Compound & Space group & Method & Spectral position of the reflectivity minimum [nm] & Reflectivity at the bottom of the spectral dip [%] \\
\hline
La₄YAg₅ & P4/mmm & r2SCAN & 560 & 45 \\